DFT results

unsupported 6-cation-layer HfO₂ (110) slab cleaved from the tetragonal P42/nmc phase, planes indexed in a 3.6 × 3.6 × 5.2 Å lattice, strained by +3% along both in-plane axes, bare surfaces, constrained to retain its symmetry by r²SCAN+rVV10 (remark: not checked against measurements; keeps its phase only while its symmetry is held) → surface energy γ (mean of both faces, relative to the equally strained crystal) 2.46 J m-2, energy relative to the unstrained bulk monoclinic (P21/c) phase 912.0 meV per cation, excess energy over the most stable geometry identified for the same slab 249 meV per cation, magnitude of the vacuum-level offset between the two faces 0.00 eV
substrate-free Hf₀.₅Zr₀.₅O₂ film 5 cation layers thick, cut parallel to the (111) plane of the monoclinic P21/c crystal, alternating Hf/Zr planes, under +3% in-plane biaxial strain, no adsorbates by PBEsol on r²SCAN+rVV10 geometries (remark: not checked against measurements) → surface energy γ (mean of both faces, relative to the equally strained crystal) 1.43 J m-2, energy relative to the unstrained bulk monoclinic (P21/c) phase 520.4 meV per cation, bulk energy change from the unstrained monoclinic (P21/c) phase to the parent crystal at the slab's strain 57.1 meV per cation, magnitude of the vacuum-level offset between the two faces 0.02 eV
copper (Fm3̄m), (7 7 1̄) facet, stepped surface with (110) terraces, unreconstructed by LDA on rescaled PBEsol geometries (remark: not checked against measurements) → surface energy γ 2.07 J m-2
(101̄0) slab in vacuum with 2 cation layers cleaved from bulk wurtzite AlN (space group P6_3mc), bare surfaces by LDA on r²SCAN+rVV10 geometries (remark: not checked against measurements; it may have no barrier to the lower form; only metastable) → surface energy γ (mean of both faces) 2.31 J m-2, total energy minus that of bulk wurtzite (B4, P63mc) 1112.5 meV per cation, magnitude of the vacuum-level offset between the two faces 0.00 eV
polar o-phase (Pca21) ZrO₂ (111) film with 10 layers of metal ions and vacuum on both sides, polar axis [001], positive face: F⁻ added, negative face: O → F, 1 each per 46 Å² by r²SCAN+rVV10 (remark: not checked against measurements) → surface energy γ (mean of both faces, relative to the crystal and free HF and H2O at 0 K) 1.00 J m-2, energy with respect to the bulk monoclinic (P21/c) phase and isolated HF and H₂O molecules at 0 K 177.1 meV per cation, energy of the uncleaved crystal above the bulk monoclinic phase (space group P21/c) 34.8 meV per cation, reaction energy per pair of surface charges added to the bare film, consuming HF and releasing H₂O (negative = favorable) -4.264 eV, electron potential energy in vacuum outside the positive polar surface minus that outside the negative one 0.41 eV, IE shift vs. bare film (from bulk Ev, avg. of both faces) -0.14 eV
RuAl (Pm-3m), (100) surface, outer planes as cut: Ru/Al/Ru/Al at depths of 0.0/1.5/3.0/4.5 Å by r²SCAN+rVV10//rev-vdW-DF2 (remark: not checked against measurements) → surface energy γ (at mid-range chemical potentials) 4.23 J m-2
VAl3 (I4/mmm), (001) surface, outer planes as cut: Al2/AlV/Al2/AlV at depths of 0.0/2.1/4.1/6.2 Å, axes: 3.8 × 3.8 × 8.3 Å by r²SCAN+rVV10//rev-vdW-DF2 (remark: not checked against measurements) → surface energy γ (at mid-range chemical potentials) 2.11 J m-2
freestanding corundum-type Ga₂O₃ (α phase, R3̄c) nanosheet with (0001) faces and a thickness of 4 cation layers, pristine surface, indexed using lattice parameters 5.0, 5.0 and 13.4 Å by HSE06 on r²SCAN+rVV10 geometries (remark: not checked against measurements) → surface energy γ (mean of both faces) 1.07 J m-2, energy relative to the bulk β (C2/m) phase 432.3 meV per cation, energy of the crystal that it was cut from relative to the bulk β (C2/m) phase 73.3 meV per cation, magnitude of the vacuum-level offset between the two faces 0.00 eV
unsupported 6-cation-layer slab model of the rutile (P42/mnm) SnO₂ (101) surface, F substituted for O at 2 F per O, 1 O replaced per 27 Å² on each face by LDA on r²SCAN+rVV10 geometries (remark: not checked against measurements) → surface energy γ (mean of both faces, relative to the crystal and free HF and H2O at 0 K) 0.70 J m-2, energy relative to the bulk rutile (P42/mnm) phase and free HF and H2O at 0 K 197.3 meV per cation, reaction energy ΔEr of the pristine film with HF, releasing H₂O, per O replaced by 2 F (negative if favourable) -1.871 eV, magnitude of the vacuum-level offset between the two faces 0.00 eV
Mo3Al (Pm-3n), (211) surface, outer planes as cut: Al2Mo2/Mo2/Mo2/Al2Mo2 at depths of 0.0/0.5/1.5/2.0 Å by rev-vdW-DF2 (remark: not checked against measurements) → surface energy γ (at mid-range chemical potentials) 3.21 J m-2, surface energy γ (Al-poor limit) 3.26 J m-2, surface energy γ (Al-rich limit) 3.16 J m-2
ruthenium (P6₃/mmc), (101̄0) surface plane, unreconstructed terrace terminated by two closely spaced atomic layers by LDA on rescaled PBEsol geometries (remark: not checked against measurements) → surface energy γ 3.57 J m-2
freestanding corundum-type Al₂O₃ (α phase, R3̄c) nanosheet with (011̄2) faces and a thickness of 8 cation layers, indexing cell 4.8 Å × 4.8 Å × 13.0 Å, O-to-NH substitution density of 1 per 24 Å² per side by one-shot HSE06 on r²SCAN+rVV10 orbitals and geometries (remark: not checked against measurements) → surface energy γ (mean of both faces, relative to the crystal and free NH3 and H2O at 0 K) 2.56 J m-2, energy relative to the bulk α (corundum, R-3c) phase and free NH3 and H2O at 0 K 485.5 meV per cation, ΔE per O → NH substitution vs. the bare slab (NH₃ in, H₂O out, negative if favorable) 1.151 eV
nickel disilicide (Fm3̄m), (311) surface plane, outer planes as cut: Si/Ni/Si/Si at depths of 0.0/0.4/0.8/1.6 Å by optB88-vdW//rev-vdW-DF2 (remark: not checked against measurements; in this method the crystal is unstable against its neighbouring phases) → surface energy γ 1.27 J m-2
8-cation-layer free-standing (100) slab of NaCl-type MgO (Fm-3m), 2×2 supercell, 2 HF adsorbed on each surface per 35 Å² cell by r²SCAN on r²SCAN+rVV10 geometries (remark: not checked against measurements) → surface energy γ (mean of both faces, relative to the crystal and free HF at 0 K) -0.14 J m-2, energy relative to the bulk rock salt (Fm-3m) phase and free HF at 0 K -18.5 meV per cation, adsorption energy per HF relative to the bare film (negative if favorable) -1.348 eV
a free-standing (100) film of 6 cation layers cut from brookite (Pbca) TiO2, indexed on a 9.2 × 5.4 × 5.1 Å cell, with 3 HF taken up on each face per 28 Å² cell by r²SCAN+rVV10 (remark: not checked against measurements) → surface energy γ (mean of both faces, relative to the crystal and free HF at 0 K) -1.11 J m-2, adsorption energy per HF relative to the bare film (negative if favorable) -1.439 eV
CoSi2, (335) surface, fluorite structure, unreconstructed, terrace ending in a whole Si-Co-Si layer, vicinal to (111), lowest-energy edge termination in PBEsol at midway chemical potentials, whose least coordinated atom is Si with 5 neighbours, with 1 more Si atom per period than the crystal and its terraces would have by PBEsol (remark: not checked against measurements) → surface energy γ (chemical potentials midway between the pure elements' limits) 1.98 J m-2
Rh₂Si (Pnma), (111) surface plane, outer planes as cut: Rh/Rh/Rh/Rh at depths of 0.0/0.1/0.3/0.5 Å, axes: 5.5 × 3.9 × 7.4 Å by optB88-vdW//rev-vdW-DF2 (remark: not checked against measurements) → surface energy γ (at mid-range chemical potentials) 2.30 J m-2
rhodium silicide (Pnma), (001) surface plane, outer planes as cut: Rh/Rh/Si/Si at depths of 0.0/0.6/1.5/2.3 Å, axes: 5.6 × 3.1 × 6.4 Å by RPBE//rev-vdW-DF2 (remark: not checked against measurements) → surface energy γ (at mid-range chemical potentials) 2.38 J m-2